First-principles data

Within r²SCAN, FeB-type hafnium monosilicide in Pnma is found to have a net magnetic moment μ of 0.00 μB per atom.